DFT results

Formula; Case; Functional; Remark; Result
P substituted on the Ni sublattice at the Si-terminated NiSi₂(111) ‖ Ta-terminated WC-type TaN(0001) coincidence interface; substituting on the most open Ni site, one solute atom per 0.88 nm², matched at 7:12 surface cells, rotated by 10.9°, TaN strained by -1% and -1%; r²SCAN; "not checked against measurements; an idealized interface, with no sites tried inside the TaN; the solute relaxes over 1 Å off that site"; segregation energy from a substitutional site in bulk NiSi2 (negative if bound) -1.58 eV
Cu_Ni substitutional defect at the Σ5 (310)[001] symmetric tilt GB in NiSi₂ (fluorite); one solute atom per 0.92 nm²; r²SCAN; not checked against measurements; segregation energy from a substitutional site in bulk NiSi2 (negative if bound) (most stable site) -1.45 eV